compound & space group & case & functional & volume [Å^3/atom] \\
\hline
SrMg5P4 & P-3m1 & - & DFT (PBEsol) & 20.9 \\
PdPt5Ag2 & Immm & -0.8% uniaxial strain along [001] & r2SCAN meta-GGA & 15.5 \\